Calculated properties

| formula | system | functional | remark | thermodynamic threshold energy at 0 K [eV] |
|---|---|---|---|---|
| the gas-phase dissociative ionization e⁻ + Si(SiH3) → Si + SiH3⁺ + 2 e⁻ | - | CCSD(T)//ωB97X-D3(BJ) | not checked against measurements | 10.57 |
| PF3⁻ + Rh(PF3)2 fragmentation channel in DEA to gaseous Rh(PF3)3 | - | PBE0-D3(BJ)//ωB97X-D3(BJ) | not checked against measurements | 1.61 |
| dissociative electron ionisation of isolated Sr(O2CH) (products: Sr⁺, O2CH, 2 e⁻) | - | ωB97M-V//ωB97X-D3(BJ) | not checked against measurements | 10.42 |
| electron-induced dipolar dissociation of gaseous SbHCl into Cl⁻ and SbH⁺ | - | B2GP-PLYP-D3(BJ)//ωB97X-D3(BJ) | not checked against measurements | 8.17 |
| gas-phase dissociative electron attachment e⁻ + Mg(thd) → Mg + thd⁻ | thd: 2,2,6,6-tetramethyl-3,5-heptanedionato | r2SCAN-D4//ωB97X-D3(BJ) | not checked against measurements | 0.83 |
| gas-phase ion-pair formation e⁻ + GaMe2(OH) → GaMe2⁺ + OH⁻ + e⁻ | - | CCSD(T)//ωB97X-D3(BJ) | not checked against measurements | 8.94 |
| the gas-phase dissociative electron attachment e⁻ + PF2Cl → PF2 + Cl⁻ | - | r2SCAN-D4//ωB97X-D3(BJ) | not checked against measurements | 0.11 |
| the gas-phase dissociative electron attachment e⁻ + TeMe(SMe) → Te(SMe) + CH3⁻ | - | B2GP-PLYP-D3(BJ)//ωB97X-D3(BJ) | not checked against measurements | 2.12 |
| gas-phase dissociative electron attachment e⁻ + GeMe2(NMe2) → GeMe2⁻ + NMe2 | - | r2SCAN-D4//ωB97X-D3(BJ) | not checked against measurements | 1.34 |
| gas-phase dissociative ionization e⁻ + BCl3(thf) → BCl3 + THF⁺ + 2 e⁻ | thf: tetrahydrofuran | ωB97M-V//ωB97X-D3(BJ) | not checked against measurements | 10.00 |
| the gas-phase dissociative electron attachment e⁻ + C2F5Br → CF2Br⁻ + CF3 | parent molecule: bromopentafluoroethane | PBE0-D3(BJ)//ωB97X-D3(BJ) | not checked against measurements | 1.63 |
| gas-phase dissociative electron attachment e⁻ + GeH3(iPr) → GeH2(iPr)⁻ + H | - | B2GP-PLYP-D3(BJ)//ωB97X-D3(BJ) | not checked against measurements | 2.09 |